First-principles data

compound & functional & interface energy [J/m²] \\
\hline
AlN(0001)–LaSe interface & r²SCAN & 1.67 \\
GaP(001)–Tl interface & r²SCAN & 1.18 \\